Simulation summary

MACE-MPA-0 (machine-learned potential) gives In<sub>3</sub>Au<sub>4</sub>Sb [Cmmm, no. 65] (remark: doubtful: it relaxed to a cell whose proportions differ from the given one's by over 8%) a total energy with respect to the I4/mmm-ordered phase of 3.860 meV/atom. r2SCAN+D3(BJ)+SOC predicts that CuPd<sub>3</sub>Mg<sub>4</sub> [Pmmm, no. 47] (remark: doubtful: it includes the strain energy of another functional's geometry) has a total energy with respect to the I4/mmm-ordered phase of -0.884 meV/atom. PET-OMat-S (machine-learned potential) predicts that Cd<sub>3</sub>SnSe<sub>4</sub> [Pmmm, no. 47] has a total energy with respect to the I4/mmm-ordered phase of 1.798 meV/atom. TPSS predicts that Nb6MoPd [Cmmm] (remark: doubtful: it includes the strain energy of another functional's geometry) has a total energy with respect to the I4/mmm-ordered phase of -27.21 meV/atom. rMS-RPBEl gives CuAu<sub>2</sub> [Cmcm, no. 63] (remark: doubtful: it includes the strain energy of another functional's geometry) a total energy with respect to the I4/mmm-ordered phase of 12.64 meV/atom. hybrid DFT (HSE06) predicts that CdSn<sub>2</sub>S<sub>3</sub> [Cmmm, no. 65] (Cmmm order) (remark: doubtful: it includes the strain energy of another functional's geometry) has a total energy with respect to the I4/mmm-ordered phase of 22.81 meV/atom. hybrid DFT (HSE06) predicts that Mo<sub>2</sub>W<sub>5</sub>Nb [P4/mmm, no. 123] (remark: doubtful: it includes the strain energy of another functional's geometry) has a total energy with respect to the I4/mmm-ordered phase of 0.368 meV/atom. MACE-MPA-0 (machine-learned potential) predicts that HfTa<sub>3</sub>O<sub>8</sub> [Cmmm, no. 65] has a total energy with respect to the I4/mmm-ordered phase of -0.924 meV/atom. AM05 predicts that SnCdPb<sub>2</sub>Te<sub>4</sub> [Cmme, no. 67] (remark: doubtful: it includes the strain energy of another functional's geometry) has a total energy with respect to the I4/mmm-ordered phase of -10.35 meV/atom. MS-B86bl predicts that Sc4SbTe3 [Cmmm] (remark: doubtful: it includes the strain energy of another functional's geometry) has a total energy with respect to the I4/mmm-ordered phase of -0.614 meV/atom. mBEEF predicts that Li3UO4 [P2/c] (remark: doubtful: it includes the strain energy of another functional's geometry) has a total energy with respect to the I4/mmm-ordered phase of 55.97 meV/atom. hybrid DFT (HSE06) predicts that NiIr<sub>2</sub> [Cmcm, no. 63] (remark: doubtful: it includes the strain energy of another functional's geometry) has a total energy with respect to the I4/mmm-ordered phase of 17.97 meV/atom. hybrid DFT (HSE06) gives PtRhNiAl3 [Pmmm] (remark: doubtful: it includes the strain energy of another functional's geometry) a total energy with respect to the I4/mmm-ordered phase of 3.468 meV/atom. SG4 gives Yb<sub>4</sub>SiSe<sub>3</sub> [Cmmm, no. 65] (remark: doubtful: it includes the strain energy of another functional's geometry) a total energy with respect to the I4/mmm-ordered phase of -7.771 meV/atom. hybrid DFT (HSE06) gives AlW<sub>2</sub>Nb [I4<sub>1</sub>/amd, no. 141] (remark: doubtful: it includes the strain energy of another functional's geometry) a total energy with respect to the I4/mmm-ordered phase of -20.57 meV/atom. rMS-RPBEl gives Au4Sn2BiSb [P2] (remark: doubtful: it includes the strain energy of another functional's geometry) a total energy with respect to the I4/mmm-ordered phase of 0.783 meV/atom.